Q: What does ωB97M-V with measured sublimation enthalpies and rev-vdW-DF2's formation energy of the solid give for the reaction Ni(iPr-dad)2(g) + 1/2 [AlCl3]2(g) + 3/2 H2(g) → NiAl(s) + 2 iPr-dad(g) + 3 HCl(g) (iPr-dad: 1,4-diisopropyl-1,4-diazabutadiene) (remark: this method missed its lab check)?
A: The change in enthalpy on reaction, ΔH, at 298 K is 2.64 eV.

Task: estimate the DFT-HSE06 result for Os on the Mg site in MgO (charge +1, spin 1/2, about D4h symmetry, nucleus: Os with 6 O at 2.07 to 2.14 Å, part of the defect and with the most spin) (remark: transition-metal guests' couplings missed their lab check; the orbital term is left out, and may be large; the isotropic part lacks core polarization; in a test radical the isotropic part was over 25% off the all-electron value).
Answer: dipolar hyperfine coupling constant T of ¹⁸⁹Os (A_∥ = A_iso + 2T) -86.0 MHz

Task: estimate the PBEsol + Landauer transport result for Cl solute at the (11-23)[1-100] STGB in hcp Ru (substituting for Ru, 3.63 solute atoms per nm²) (remark: the same calculation in r2SCAN missed its lab check on pure metals' clean boundaries; the solute changed the boundary's structure; may not be converged).
Answer: segregation-induced change in GB specific resistance 0.152 fΩ m², specific resistance 0.799 fΩ m², R̄ 58.1 % and Landauer conductance per unit area 0.7265 ×10¹⁵ S/m²

As measured, Ga2O3 (β, C2/m) has a defect level above the valence band of 0.79 eV (film, for Zn, deep acceptor, Zn on Ga site, Mg-Zn co-doped, optical absorption).
Task: estimate the DFT-r2SCAN result for Zn on the Ga site in monoclinic Ga2O3 (on the Ga site with 4 O neighbours at a mean 1.84 Å, net spin 1 μB at charge 0 and 0 μB at charge -1, in a metastable form at charge -1) (remark: this method missed its lab check).
Answer: acceptor ionization energy (0/−1) 0.40 eV and E_c − ε(0/−1) 2.62 eV

Task: estimate the ωB97M-V/C-PCM//B3LYP-D4 result for the aqueous oxidation of the Si-H bond of Si(GeH3)3-H (a cluster model of SiGe) by H2O2 with NH3 (3 further explicit waters, etchant at 1 mol/L, its parts already together, multistep oxidation) (remark: this method missed its lab check; probably too high, as this functional overestimates saddles with a long O-O bond).
Answer: second transition-state free energy at 25 °C for oxygen–hydrogen bond formation with hydrogen transfer and cleavage of the Si–H and O–O bonds, referenced to infinitely separated reactants 125.6 kJ mol⁻¹

Q: What does r2SCAN+rVV10 give for an unsupported (101) nanosheet comprising 6 cationic layers of t-ZrO2 (P42/nmc) (indexed on a 3.6 × 3.6 × 5.2 Å cell, bare, doped with 1 La for Zr and 1 F for O per 45 Å² cell, dopants in the second cation layer) (remark: not checked against measurements)?
A: The average ECN of La is 7.9, the mean La bond distance is 2.448 Å, the ⟨q_Bader⟩ of La is 2.16 e, the average number of cations bonded to F is 3, the mean F bond distance is 2.290 Å and the ⟨q_Bader⟩ of F is -0.82 e.

Task: estimate the TASK on r2SCAN+rVV10 geometries result for 2H-MoS2 (space group P63/mmc) with V replacing 3.12% of the Mo atoms (5.8×10²⁰ cm⁻³) (bulk layered crystal, periodic array of neutral dopants, at the undoped r2SCAN+rVV10 lattice, no spin-orbit coupling) (remark: not checked against measurements).
Answer: depth of the Fermi level below the VBM (pristine host, same hole density, compensating jellium) 0.334 eV

Q: What does HSE06 (relaxed in HSE06) + transition-state theory with r2SCAN prefactors give for H interstitial in low-density amorphous InGaZnO4 (4.75 g/cm³) (168-atom sample no. 7) (remark: a learned potential made the glass; the activation energy is too high, to judge by measurements)?
A: The log₁₀ D_eff (cm² s⁻¹) at 100 °C, accounting for trapping in charge state -1, with the Fermi level at the conduction-band minimum is -19.6, the log₁₀ D_eff (cm² s⁻¹) at 200 °C, accounting for trapping in charge state -1, with the Fermi level at the conduction-band minimum is -15.9, the log₁₀ D_eff (cm² s⁻¹) at 300 °C, accounting for trapping in charge state -1, with the Fermi level at the conduction-band minimum is -13.5 and the log₁₀ D_eff (cm² s⁻¹) at 400 °C, accounting for trapping in charge state -1, with the Fermi level at the conduction-band minimum is -11.8.

Q: What does RPBE ΔSCF on r2SCAN+rVV10 geometries give for a surface Co atom (bonded to 7 Si, and to Ni of the adsorbate; 0.5 Å below the adsorbate-free surface's top heavy atom) beside intact adsorbed NiCp2 on clean Si-Co-Si trilayer-terminated CoSi2(111) (coverage 0.91 per nm²) (remark: its lab check passed, but had no case like this; partly dissociated, with a bond stretched by over 18%)?
A: The Co 2p3/2 relative binding energy (substrate line set to zero) is -0.28 eV.

Q: What does r2SCAN+rVV10 give for a surface Si atom (bonded to Cl and 2 Si, and to O of the adsorbate; 1.9 Å below the adsorbate-free surface's top heavy atom) beside reacted HCHO (inserted into a surface Si-Si bond) on Si(100)-(2×1):Cl with Cl–Si–Si–Cl dimers (coverage 0.85 per nm²) (remark: other products may be lower)?
A: The length of the Si–Cl bond is 2.05 Å, the minimum Si–Si bond length is 2.33 Å, the Si-Si bond length (max) is 2.36 Å and the interatomic distance of the Si-O bond (substrate to adsorbate) is 1.64 Å.

Task: estimate the RPBE//r2SCAN+rVV10 result for the reaction O-WCl5* + H → O-WCl4* + HCl (ligand's removal by a hydrogen atom; following O-H* + WCl6 → O-WCl5* + HCl; the grafted W is bonded to one O of the surface) on α-cristobalite SiO2(101) with 4.9 single silanols per nm² (1.63 nm² cell) (remark: not checked against measurements).
Answer: reaction energy from separated reactants to separated products -2.31 eV

Task: estimate the r2SCAN molecular dynamics result for one impact of a neutral 25 eV H atom on F- and NH-containing amorphous Si3N4 after atomic rearrangement (incident along the normal, aimed at a point 0.1 Å from the highest Si atom, on a line that passes 0.69 Å from F 0.6 Å above the top and 0.10 Å from Si 0.8 Å below the top, slab at 0 K) (remark: one trajectory, not a mean; a learned potential made the glass).
Answer: total kinetic energy of the atoms remaining at the end of the 78 fs trajectory 1.80 eV, potential energy change at the end of the simulation (78 fs) 1.49 eV and accumulated damping loss E_damp to the surrounding solid at the last time step (t = 78 fs) 0.13 eV

Task: estimate the PBEsol on r2SCAN geometries result for La substituting for Hf in amorphous Hf41Si11N48 (mean over sites) (remark: not checked against measurements; a learned potential made the glass; sites were chosen for an easy hop of the host's atom).
Answer: dopant–vacancy pair binding energy, adjacent Hf vacancy, positive if attractive 0.60 eV

Task: estimate the DFT-HSE06 result for fluorine interstitial near the heterointerface of an amorphous Al2O3 film on amorphous InGaZnO4 (0.2 Å into the amorphous Al2O3 from interface 1, bonded to 2 Al at charge +1, bonded to 3 Al at charge -1) (remark: one site in one model; shallow levels aren't counted; includes a wider rearrangement of the stack; the defect moves or rebonds away from this site).
Answer: stable charge state at the VBM of amorphous InGaZnO4 1 e and stable charge state at the CBM of amorphous InGaZnO4 -1 e

Task: estimate the r2SCAN-D4//ωB97X-D3(BJ) result for the gas-phase abstraction Ta(N(CH3)2)5 + H → Ta(CH3NCH2)(N(CH3)2)4 + H2 (remark: the same calculation in ωB97M-V missed its lab check on transition metals' reaction enthalpies).
Answer: enthalpy of reaction at 298 K -84.2 kJ mol⁻¹

Task: estimate the rev-vdW-DF2 result for the surface reaction CH3C(CH)OH* → CH3C(CH)O* + H* over η2-CuAl(001) (Al/Cu termination, b < c < a setting) (remark: this method missed its lab check).
Answer: activation energy from the adsorbed reactant 0.42 eV

Q: What does rev-vdW-DF2 give for an ordered monolayer of the phosphonic acid C11H26NO3P (R-PO(OH)2 → RPO3H* + ½ H2, R = 11-aminoundecyl) on bare RuAl(110) (3.19 molecules per nm², 2 per cell) (remark: this kind of calculation missed its lab check; r2SCAN+rVV10's magnetism here may be an artefact)?
A: The ML thickness (top atom of uncoated substrate to top atom of film, leaving out H) is 11.3 Å.

Q: What does harmonic transition-state theory on RPBE//rev-vdW-DF2 give for the reaction Ta(CH3)3Cl2* → Ta(CH3)3Cl* + Cl* on Al-terminated Al3Ta(110) precovered with 7.2 Cl per nm² (1.4 nm² cell) (remark: the surface itself rearranges; the layer rearranges into a lower form than its reference; the layer has a lower arrangement that the search missed; the barrier may be far too high, as the path may not begin at the reactant's lowest pose; counts from the reactant's rearranged layer; may include a further rebuilding of the surface; only an estimate, as no saddle converged; may be too fast, as any rise to the separated fragments isn't counted; the reactant is unbound in this method, so this means little)?
A: The log10 of the forward rate constant in s⁻¹ at 200 °C is -0.7, the log10 of the forward rate constant in s⁻¹ at 300 °C is 1.9 and the log10 of the forward rate constant in s⁻¹ at 400 °C is 3.7.

Q: What does rev-vdW-DF2 give for an ordered monolayer of the phosphonic acid C11H23O3P (R-PO(OH)2 → RPO3H* + H*, R = undec-10-enyl, H* on a surface anion) on pristine (10-10) face of AlN (4.32 molecules per nm², 2 per cell) (remark: protons moved, so the layer isn't quite the equation's product; the molecules pull a cation off the surface, and may etch it)?
A: The number of tail bonds in the gauche conformation is 0 per cell, the avg. no. of bonds to substrate is 3 per molecule and the mean O_ads–Al_surf bond length is 1.83 Å.

Task: estimate the RPBE//rev-vdW-DF2 result for the reaction SiH2I2* → SiH2I* + I* on Ni-terminated δ-Ni2Si(100) (axes b < a < c) precovered with 5.7 CO per nm² (1.05 nm² cell) (remark: the layer rearranges into a higher form than its reference, and a lower one may exist; it may split as it lands).
Answer: activation energy from the adsorbed reactant 0.63 eV

Q: What does B3LYP-D4/C-PCM give for the first intermediate in the aqueous cleavage of the Si-C bond of Si(OH)F2-CH2SiH3 (a cluster model of SiC or SiCO) by two HF (3 further explicit waters, etchant at 1 mol/L, its parts already together, associative path; at this point: adduct)?
A: The Si–C distance to the leaving group is 1.851 Å.

Q: What does RPBE give for a single Cr adatom at a close-packed step of Pt(100) (remark: the same calculation in r2SCAN+rVV10 missed its lab check on metal adatoms)?
A: The adsorption energy at the base of the step, with respect to an isolated atom (negative means binding) is -3.953 eV.

Task: estimate the CCSD(T)//ωB97X-D3(BJ) result for the gas-phase dissociative ionization e⁻ + PH(NEtMe)2 → P(NEtMe)2 + H⁺ + 2 e⁻ (remark: not checked against measurements).
Answer: 0 K thermochemical limit for the reaction 16.86 eV

Task: estimate the DD-PBE0 on HSE06 geometries result for Tc on Ti's site in rutile TiO2 (P42/mnm) (charge -1, spin 1, about D2h symmetry, nucleus: Tc with 6 O at 2.00 to 2.05 Å, part of the defect and with the most spin) (remark: transition-metal guests' couplings missed their lab check; the orbital term is left out, and may be large).
Answer: ⁹⁹Tc Fermi contact coupling -352 MHz and technetium-99 anisotropic hyperfine coupling b (A∥ = a + 2b) 56.0 MHz

Task: estimate the DFT-r2SCAN result for a Zn atom (bonded to 4 O; 3.69 Å from the defect) at an O vacancy (charge 0; the missing O was bonded to 1 In and 3 Zn; nearest metals In at 1.8 Å, Zn at 1.9 Å, Zn at 2.1 Å, Zn at 2.7 Å and Zn at 3.7 Å) in amorphous In-Ga-Zn oxide (In:Ga:Zn = 5:1:6) (remark: not checked against measurements; a learned potential made the glass; with the core hole its sign may differ).
Answer: initial-state Zn 1s core-level binding energy shift relative to the Zn average in the defect-free film 0.04 eV and initial-state zinc 1s core-electron binding energy minus that of the same atom without the defect 0.09 eV

Task: estimate the r2SCAN on HSE06 geometries result for Mn on the Si site in zinc-blende SiGe (an ordered alloy, charge -1, spin 2, about Cs symmetry, nucleus: Si with 4 Ge at 2.37 to 2.41 Å, 3.95 Å from the atom with the most spin, mean of 3 alike) (remark: may be spin-contaminated).
Answer: net unpaired spin inside the atomic Voronoi polyhedron 0.015 electrons

Q: What does harmonic transition-state theory on optB88-vdW//rev-vdW-DF2 give for the reaction MoO2(acac)2* → MoO2(acac)* + acac* on Mo(110) precovered with 1.7 acac per nm² (1.75 nm² cell, acac: acetylacetonate) (remark: the same calculation in rev-vdW-DF2 missed its lab check on clean surfaces' barriers; the layer rearranges into a higher form than its reference, and a lower one may exist; the search may have missed a lower arrangement of the layer; may be too fast, as any rise to the separated fragments isn't counted)?
A: The log10 of the forward rate constant in s⁻¹ at 200 °C is 0.8, the log10 of the forward rate constant in s⁻¹ at 300 °C is 2.9, the log10 of the forward rate constant in s⁻¹ at 400 °C is 4.4 and the log₁₀ of the reaction probability per gas-surface collision at 300 °C, without blocking by the layer is 0.0.

Q: What does r2SCAN+rVV10 give for one Cs atom on free-standing monolayer 1H-WS2 with two neighbouring S vacancies in the upper face (at the transition state for passing through)?
A: The deformation energy of the sheet is 9.32 eV.

Task: estimate the DFT-r2SCAN result for interstitial H near the amorphous Al2O3/β-Ga2O3(-201) interface (4.2 Å into the amorphous Al2O3 from interface 2, bonded to 1 O at charge +1, bonded to 2 Al at charge -1) (remark: one site in one model; a metastable level in HSE06; its depth differs with its charge; the same calculation in HSE06 missed its lab check).
Answer: Fermi-level position of the 0/-1 charge-state crossover above the β-Ga2O3 VBM 2.64 eV

Task: estimate the B3LYP-D4/C-PCM result for the second intermediate in the aqueous cleavage of the Ge-N bond of GeF3-NHGe(OH)3 (a cluster model of the oxidised surface of a nitride of Ge) by HF2⁻ (3 further explicit waters, etchant at 1 mol/L, associative path; at this point: adduct).
Answer: Ge–N distance to the leaving group 1.832 Å, germanium–oxygen distance in the new bond 1.799 Å and ∠(new ligand–central atom–leaving group) 125 deg

Task: estimate the DFT-r2SCAN result for Al replacing Si at the (114)[1-10] STGB in C11b MoSi2 (most stable site, one solute atom per 0.81 nm²).
Answer: minimum Al-Si distance from the solute 2.35 Å, minimum Al-Mo distance from the solute 2.58 Å, Al solute charge from Bader analysis 1.61 e and atomic volume of the Al solute (Voronoi) 15.6 Å^3

Q: What does DFT-r2SCAN give for an O atom (bonded to 2 Ga and 1 Zn; 3.37 Å from the defect) at interstitial H (charge +1; as a hydroxyl; nearest metals Zn at 2.3 Å, Zn at 2.4 Å, Ga at 2.5 Å, Zn at 2.8 Å and Zn at 3.0 Å) in amorphous Ga-Zn-O with Ga:Zn = 1:2 (remark: such values missed their lab check; a learned potential made the glass)?
A: The ¹⁷O quadrupolar coupling constant C_Q is 5.44 MHz and the η (EFG) is 0.51.